Calculated properties

DFT (r2SCAN) predicts that orthorhombic InBF<sub>4</sub> (Pmn2<sub>1</sub>, #31) has an electron effective mass for density of states calculations of 1.6 m_0, an effective density of states in the conduction band at 300 K of 4.9e+19 cm⁻³, a gap to the next-higher conduction band of 0.00 eV, a hole effective mass m<sub>h</sub>* of 2.5 m_0, a valence-band density-of-states effective mass of 8.4 m_0 and a VB effective density of states at 300 K of 6.1e+20 cm⁻³.
r2SCAN+U gives tetragonal MnPtSnO<sub>6</sub> (P4<sub>2</sub>nm, #102) an electron effective mass for density of states calculations of 1.9 m_0, an effective density of states in the conduction band at 300 K of 6.6e+19 cm⁻³, a CB1–CB2 separation within the CBM spin channel of 0.17 eV, a hole effective mass m<sub>h</sub>* of 5.2 m_0, a valence-band density-of-states effective mass of 7.0 m_0 and a VB effective density of states at 300 K of 4.6e+20 cm⁻³.
DFT (r2SCAN) gives trigonal BaHf(AsO<sub>4</sub>)<sub>2</sub> (P-3, #147) an electron effective mass for density of states calculations of 0.49 m_0, an effective density of states in the conduction band at 300 K of 8.7e+18 cm⁻³, a gap to the next-higher conduction band of 0.89 eV, a hole effective mass m<sub>h</sub>* of 4.7 m_0, a valence-band density-of-states effective mass of 6.9 m_0 and a VB effective density of states at 300 K of 4.5e+20 cm⁻³.
r2SCAN+rVV10 gives Rb2VPoSe2 (C2/m) an electron effective mass for density of states calculations of 2.0 m_0, an effective density of states in the conduction band at 300 K of 7.3e+19 cm⁻³, a CB1–CB2 separation within the CBM spin channel of 0.08 eV, a hole effective mass m<sub>h</sub>* of 6.1 m_0, a valence-band density-of-states effective mass of 7.6 m_0 and a VB effective density of states at 300 K of 5.3e+20 cm⁻³.